Calculated properties

[HSE06 ΔSCF on r2SCAN+rVV10 geometries] Si(100)-(2×1), with one OH and one H on each dimer, and every OH on the same side of the row, C atom (in a molecule with no bond to the surface; bonded to 3 H and C) of intact adsorbed SiMe3(OEt), coverage 0.85 per nm² (remark: its lab check passed, but had no case like this; the surface is metastable, as it has a lower form): C 1s BE (vs. E_vac of the adsorbate-free surface, one-point calibration to experiment) = 290.27 eV
[PBEsol ΔSCF on r2SCAN+rVV10 geometries] pristine AlN (10-10) facet, C atom (bonded to 3 F and C; one of 2 alike) of intact adsorbed hexafluoroacetylacetone (enol), coverage 1.08 per nm² (remark: its lab check passed, but had no case like this; at best metastable, as a reacted form is lower; less sure, as electrons probably drifted into a level that the hole pulls down): C 1s BE (vs. E_vac of the adsorbate-free surface, one-point calibration to experiment) = 297.11 eV
[r2SCAN ΔSCF on r2SCAN+rVV10 geometries] TMS-functionalized α-cristobalite SiO2(101) with 2.4 O-TMS and 2.4 OH per nm², C atom (in a molecule with no bond to the surface; bonded to H and 2 N) of intact adsorbed imidazole, coverage 0.61 per nm² (remark: its lab check passed, but had no case like this; one of several forms of this termination): C 1s BE (vs. E_vac of the adsorbate-free surface, one-point calibration to experiment) = 291.15 eV
[r2SCAN ΔSCF on r2SCAN+rVV10 geometries] clean monoclinic HfO2(001) slab, C atom (in C10H30N5Ta; bonded to 3 H and N; one of 10 alike) of reacted Ta(NMe2)5 (split into C8H24N4Ta (on Hf and O) and C2H6N (on Hf)), coverage 0.95 per nm² (remark: its lab check passed, but had no case like this; the surface is metastable, as it has a lower form; includes a rearrangement of the slab; other products may be lower): C 1s BE (vs. E_vac of the adsorbate-free surface, one-point calibration to experiment) = 290.59 eV
[PBEsol ΔSCF on r2SCAN+rVV10 geometries] β-Si3N4(0001) surface with 6.0 NH2 and 6.0 NH groups per nm², C atom (in a molecule with no bond to the surface; bonded to 3 H and N; one of 4 alike) of intact adsorbed Hf(NEtMe)4, coverage 0.67 per nm² (remark: its lab check passed, but had no case like this): C 1s BE (vs. E_vac of the adsorbate-free surface, one-point calibration to experiment) = 289.56 eV
[PBEsol ΔSCF on r2SCAN+rVV10 geometries] hydroxylated α-Al2O3(0001), with 15.3 bridging OH per nm², C atom (in a molecule with no bond to the surface; bonded to 3 H and Si; one of 3 alike) of intact adsorbed SiMe3(OMe), coverage 0.73 per nm² (remark: its lab check passed, but had no case like this): C 1s BE (vs. E_vac of the adsorbate-free surface, one-point calibration to experiment) = 289.03 eV
[PBEsol ΔSCF on r2SCAN+rVV10 geometries] bare Ru(0001), C atom (bonded to H and 2 C) of intact adsorbed HfCp2Me2, coverage 0.99 per nm² (remark: its lab check passed, but had no case like this; partly dissociated, with a bond stretched by over 18%): C 1s core-level binding energy relative to EF (calibrated against one experimental peak) = 284.24 eV
[PBEsol ΔSCF on r2SCAN+rVV10 geometries] clean monoclinic ZrO2(-111) slab, C atom (in C3H5O2; bonded to 2 O and C) of reacted EtCOOH (split into C3H5O2 (on Zr) and H (on O)), coverage 0.75 per nm² (remark: its lab check passed, but had no case like this; other products may be lower; less sure, as electrons probably drifted into a level that the hole pulls down): C 1s BE (vs. E_vac of the adsorbate-free surface, one-point calibration to experiment) = 293.48 eV